Computed values

| Compound | Space group | Case | Theory | Remark | Result |
|---|---|---|---|---|---|
| Cr2PSb | P-6m2 | - | DFT-PBE | not the ground state | DOS near EF (about ±0.2 eV) 0.755 states/eV per atom; average vF 2.646 10⁵ m/s; spin polarisation near the Fermi level 15.53 %; maximum local spin moment 2.337 Bohr magnetons |
| AuAg₂PdIn | R3m | (0001) plane strained biaxially by -2.4% | DFT (r2SCAN) | - | DOS near EF (about ±0.2 eV) 0.286 states/eV per atom; strain-induced change in total energy 6.836 meV per atom; half-trace of the in-plane stress tensor (compression negative) -2.994 GPa |
| CoNiAl₂ | P2₁ | under uniaxial strain of -3% in the [100] direction, other dimensions fixed | AM05 | - | DOS near EF (about ±0.2 eV) 0.732 states/eV per atom |
| HfZrTiN₃ | Imm2 | +1.5% (001) biaxial strain, out-of-plane dimension fixed | rev-vdW-DF2 | - | DOS near EF (about ±0.2 eV) 0.404 states/eV per atom; strain-induced change in total energy 9.666 meV per atom; half-trace of the in-plane stress tensor (compression negative) 8.857 GPa |
| CuZnO₂ | P6̄m2 | - | DFT (r2SCAN) | - | DOS near EF (about ±0.2 eV) 0.239 states/eV per atom; average vF 3.639 10⁵ m/s; spin polarisation near the Fermi level -69.51 % |
| Hf₂Zr₃Ga | P6̄m2 | - | DFT-PBE | - | DOS near EF (about ±0.2 eV) 0.865 states/eV per atom |
| GaNbO₂Se₂ | Cmmm | - | DFT-PBEsol | doubtful | DOS near EF (about ±0.2 eV) 0.108 states/eV per atom |
| Hf2Ta3C5 | R-3m | -1% biaxial strain in the (0001) plane | DFT (r2SCAN) | - | DOS near EF (about ±0.2 eV) 0.244 states/eV per atom |
| WMoGeSi₃ | Cm | (001) plane strained biaxially by +2% | DFT (LDA) | - | DOS near EF (about ±0.2 eV) 0.147 states/eV per atom |
| MoReS₄ | - | free-standing 2D crystal, biaxial in-plane strain ε = -1.6% | DFT-PBE | - | DOS near EF (about ±0.2 eV) 0.494 states/eV per atom; strain-induced change in total energy 4.943 meV per atom; avg. in-plane σ2D (tension > 0) -1.873 N/m |
| Ti₂CN | Pmm2 | (100) plane strained biaxially by -1.2% | DFT (r2SCAN) | - | DOS near EF (about ±0.2 eV) 0.644 states/eV per atom; average vF 2.533 10⁵ m/s; strain-induced change in total energy 5.559 meV per atom; half-trace of the in-plane stress tensor (compression negative) -6.995 GPa |
| BiTaAs2Cl2 | P-6m2 | - | rev-vdW-DF2 | - | DOS near EF (about ±0.2 eV) 0.516 states/eV per atom |